Calculated properties

Within PBEsol, Au substituting for Hg in CdHgS2 (R-3m) (1 in 7) (remark: doubtful) is found to have a net spin moment of the cell of 0.228 μB and a largest spin moment on one atom of 0.026 μB.
Within MACE-MPA-0 (machine-learned potential), BaSrNiMoO6 (F-43m) (remark: doubtful: the cell and its end members may not have kept one structure) is found to have an energy of mixing from Ba2NiMoO6 and Sr2NiMoO6 in the Fm-3m structure of 6.288 meV/atom.
Neutral antisite Zn on the Y sublattice (Zn_Y) (site 3 of 3) in Y6ZnGeN8 (P-42m) (32-atom supercell, referenced to the pure elements) was studied in r2SCAN+D3(BJ)-ATM, where its formation energy equals 5.04 eV.
A 2D sheet of Co3NiO8 (R-3m) (1-layer-thick film) was studied in HSE06 (remark: doubtful), where its electron affinity equals 6.98 eV.
Within r2SCAN+D3(BJ), a 2D sheet of ordered Hf0.5Zr0.5S1.5Se0.5 (C2/m) (N = 2 layers) is found to have a calculated band gap of 1.13 eV.
Within r2SCAN, In3Ga4Sb7 (I-4m2) is found to have a lattice constant a of 4.464 Å and a lattice constant c of 44.27 Å.
MnTe (F-43m) was studied in HSE06, where its calculated band gap equals 1.68 eV. As measured, MnTe (zincblende, F-43m) has a band gap of 3.18 eV (film, 10 K).
Zn substituting for Pd in YPt5Pd2 (Pbam) (1 in 8) was studied in PBEsol, where its density of states within about 0.4 eV of the Fermi level equals 0.924 states/eV per atom.